Task: estimate the r2SCAN+rVV10 result for the (010) surface of β-Ga2O3, hydroxylated with 5.8 terminal and 5.8 bridging OH groups per nm², following adsorption of 0.7 HCl per nm² (surface area of 1.37 nm² per cell).
Answer: highest occupied level of the slab's upper half (relative to vacuum) -7.20 eV and lowest unoccupied level of the slab's upper half (relative to vacuum) -3.70 eV

Task: estimate the r2SCAN+rVV10 result for AlN(10-10), with one F on each top Al and one H on each top N, after replacing 6.5 N per nm² by 3 F each (surface area of 0.93 nm² per cell) (remark: a rebuilt layer, which a real surface needn't reach).
Answer: highest occupied level of the slab's upper half (relative to vacuum) -6.91 eV and lowest unoccupied level of the slab's upper half (relative to vacuum) -2.83 eV

Q: What does r2SCAN+rVV10 give for a restructured bare (001) surface of monoclinic HfO2 following uptake of 8.5 HCl per nm² (surface area of 1.05 nm² per cell) (remark: a rebuilt layer, which a real surface needn't reach)?
A: The highest occupied level of the slab's upper half (relative to vacuum) is -8.26 eV and the lowest unoccupied level of the slab's upper half (relative to vacuum) is -4.31 eV.

Task: estimate the r2SCAN+rVV10 result for the hydroxyl-covered (111) facet of bixbyite-structured In2O3 carrying 3.4 bridged OH groups per square nanometer, after taking up 3.4 HF per square nanometer (surface area of 1.78 nm² per cell) (remark: a rebuilt layer, which a real surface needn't reach).
Answer: highest occupied level of the slab's upper half (relative to vacuum) -7.36 eV and lowest unoccupied level of the slab's upper half (relative to vacuum) -5.42 eV

Task: estimate the HSE06//r2SCAN+rVV10 result for initially bare monoclinic ZrO2(-111), after replacing 3.0 O per nm² by S (1.33 nm² cell).
Answer: highest occupied level of the slab's upper half (relative to vacuum) -6.71 eV and lowest unoccupied level of the slab's upper half (relative to vacuum) -3.38 eV

Task: estimate the r2SCAN+rVV10 result for initially clean α-MoO3(010) after 1:2 replacement of oxygen by fluorine (10.8 O nm⁻² replaced) (surface area of 1.29 nm² per cell) (remark: a rebuilt layer, which a real surface needn't reach; the slab may be too thin).
Answer: highest occupied level of the slab's upper half (relative to vacuum) -8.53 eV and lowest unoccupied level of the slab's upper half (relative to vacuum) -6.26 eV

Q: What does HSE06//r2SCAN+rVV10 give for 4H-SiC(0001), with one H on each top Si atom, after adsorbing 12.2 O per nm² (0.98 nm² cell) (remark: a rebuilt layer, which a real surface needn't reach; on the hexagonally stacked one of this polytype's two terraces; r2SCAN+rVV10 missed its lab check on level shifts)?
A: The highest occupied level of the slab's upper half (relative to vacuum) is -4.78 eV and the lowest unoccupied level of the slab's upper half (relative to vacuum) is -0.57 eV.

Task: estimate the r2SCAN+rVV10 result for F-exchanged Si(111):Cl (one Cl per top Si atom) with 7.8 Cl per nm² converted to F (surface area of 1.15 nm² per cell) (remark: this method missed its lab check on level shifts).
Answer: highest occupied level of the slab's upper half (relative to vacuum) -6.68 eV and lowest unoccupied level of the slab's upper half (relative to vacuum) -5.52 eV

Q: What does HSE06//r2SCAN+rVV10 give for a-InGaZnO4 with surface OH (rearranged structure) after OH → F exchange at 6.9 sites/nm² (surface area of 1.16 nm² per cell) (remark: one patch of a glass that a learned potential made)?
A: The highest occupied level of the slab's upper half (relative to vacuum) is -9.18 eV and the lowest unoccupied level of the slab's upper half (relative to vacuum) is -5.68 eV.

Q: What does HSE06//r2SCAN+rVV10 give for Si0.5Ge0.5(100)-(2×1), with one Cl on each dimer atom, after replacing 0.8 Cl per nm² by F (1.23 nm² cell) (remark: one random arrangement of the alloy; r2SCAN+rVV10 missed its lab check on level shifts)?
A: The highest occupied level of the slab's upper half (relative to vacuum) is -6.66 eV and the lowest unoccupied level of the slab's upper half (relative to vacuum) is -4.97 eV.

Task: estimate the r2SCAN+rVV10 result for fluorinated wz-ZnO(0001) (5.6 μ-F/nm²) + 5.5 adsorbed HF/nm² (surface area of 1.08 nm² per cell) (remark: a rebuilt layer, which a real surface needn't reach; the polar slab has an unscreened field).
Answer: highest occupied level of the slab's upper half (relative to vacuum) -5.58 eV and lowest unoccupied level of the slab's upper half (relative to vacuum) -4.06 eV

Q: What does HSE06//r2SCAN+rVV10 give for GaN(0001) with every outermost Ga singly capped (OH:H2O = 3:1), following OH → F ligand exchange at 2.9 nm⁻² (surface area of 1.05 nm² per cell) (remark: the polar slab has an unscreened field; the starting surface has a lower form)?
A: The highest occupied level of the slab's upper half (relative to vacuum) is -7.60 eV and the lowest unoccupied level of the slab's upper half (relative to vacuum) is -3.37 eV.

Q: What does r2SCAN+rVV10 give for the initially bare β-Si3N4(10-10) surface at an adsorbed Cl coverage of 3.0 nm⁻² (surface area of 1.32 nm² per cell) (remark: a rebuilt layer, which a real surface needn't reach)?
A: The highest occupied level of the slab's upper half (relative to vacuum) is -6.43 eV and the lowest unoccupied level of the slab's upper half (relative to vacuum) is -3.25 eV.

Task: estimate the HSE06//r2SCAN+rVV10 result for a rearranged form of fluorinated rutile TiO2(110), with terminal F and bridging F, after replacing 1.7 O per nm² by 2 F each (1.15 nm² cell) (remark: a rebuilt layer, which a real surface needn't reach; sensitive to the slab's thickness).
Answer: highest occupied level of the slab's upper half (relative to vacuum) -10.02 eV and lowest unoccupied level of the slab's upper half (relative to vacuum) -5.84 eV

Q: What does r2SCAN+rVV10 give for initially bare amorphous Al2O3, after replacing 0.9 O per nm² by 2 Cl each (1.11 nm² cell) (remark: a rebuilt layer, which a real surface needn't reach; one patch of a glass that a learned potential made)?
A: The highest occupied level of the slab's upper half (relative to vacuum) is -7.89 eV and the lowest unoccupied level of the slab's upper half (relative to vacuum) is -3.45 eV.

Task: estimate the HSE06//r2SCAN+rVV10 result for hydroxylated rutile SnO2(110), with 4.7 terminal OH and 4.7 bridging OH per nm², after adsorbing 1.6 HF per nm² (surface area of 1.29 nm² per cell) (remark: sensitive to the slab's thickness).
Answer: highest occupied level of the slab's upper half (relative to vacuum) -8.30 eV and lowest unoccupied level of the slab's upper half (relative to vacuum) -4.93 eV

Task: estimate the HSE06//r2SCAN+rVV10 result for InP(110) (initially clean) + 0.7 HBr(ads) per nm² (surface area of 1.47 nm² per cell) (remark: r2SCAN+rVV10 missed its lab check on level shifts).
Answer: highest occupied level of the slab's upper half (relative to vacuum) -5.91 eV and lowest unoccupied level of the slab's upper half (relative to vacuum) -4.08 eV

Q: What does HSE06//r2SCAN+rVV10 give for the initially clean (100) surface of MgO after 2.8 O per nm² have each been replaced by 2 Br (surface area of 1.41 nm² per cell) (remark: a rebuilt layer, which a real surface needn't reach)?
A: The highest occupied level of the slab's upper half (relative to vacuum) is -7.75 eV and the lowest unoccupied level of the slab's upper half (relative to vacuum) is -2.69 eV.

Q: What does r2SCAN+rVV10 give for restructured a-SiO2 with OH groups after adsorption of 2.8 HF molecules per nm² (surface area of 1.45 nm² per cell) (remark: a rebuilt layer, which a real surface needn't reach; one patch of a glass that a learned potential made)?
A: The highest occupied level of the slab's upper half (relative to vacuum) is -8.51 eV and the lowest unoccupied level of the slab's upper half (relative to vacuum) is -2.28 eV.